Computed values

Ta2O5 in Pmmn, orthorhombic (-0.8% biaxial strain in the (100) plane) was studied in HSE06+BSE, where its n_BSE(589 nm) equals 2.326. In experiments on unstrained Ta2O5 (phase not stated), the refractive index is 2.28 (at 400 nm). Within HSE06+BSE, MgO in P42/mnm, tetragonal is found to have a n_BSE(589 nm) of 1.812. As measured, MgO (periclase, Fm-3m) has a refractive index of 1.735 (at 589 nm). Within HSE06+BSE, BaMg2S3 in P-3m1 is found to have a n_BSE(589 nm) of 2.590. Within HSE06+BSE, SrCaSn2O6 in Imm2, orthorhombic (on the lattice of SrPbSn2O6) is found to have a n_BSE(589 nm) of 2.099. Within G0W0+BSE, CaHOI in P63mc, hexagonal (at 1.5 GPa) is found to have a n_BSE(589 nm) of 2.006. Within HSE06+BSE, NaLiTe in F-43m, cubic is found to have a n_BSE(589 nm) of 2.604. Within HSE06+BSE, NbSbP2O10 in P4mm, tetragonal (-0.8% biaxial strain in the (001) plane) is found to have a n_BSE(589 nm) of 1.940. Mg3BeO4 in P63mc, hexagonal was studied in HSE06+BSE, where its n_BSE(589 nm) equals 1.791. Within HSE06+BSE, ScSbO4 in Cmmm, orthorhombic is found to have a n_BSE(589 nm) of 2.061. Within G0W0+BSE, ScInAlN3 in P3m1, trigonal (-1% biaxial strain in the (0001) plane) is found to have a n_BSE(589 nm) of 2.840. Within HSE06+BSE, Pb3Hf2O7 in I4/mmm, tetragonal is found to have a n_BSE(589 nm) of 2.735. Y2O2Se in P-3m1, trigonal (+3.6% biaxial strain in the (0001) plane, other dimensions held) was studied in HSE06+BSE, where its n_BSE(589 nm) equals 2.344. RbBeCl3 in Cmc21, orthorhombic (+2.4% uniaxial strain along [001], other dimensions held) was studied in HSE06+BSE, where its n_BSE(589 nm) equals 1.744. Within HSE06+BSE, ZrGeO4 in Cmmm, orthorhombic (-1.5% uniaxial strain along [100]) is found to have a n_BSE(589 nm) of 2.139. Within HSE06+BSE, ordered Mg0.5Zn0.5Se in I-42d, tetragonal is found to have a n_BSE(589 nm) of 2.644. Within HSE06+BSE, RbKBaSrBr6 in R3, rhombohedral is found to have a n_BSE(589 nm) of 1.841.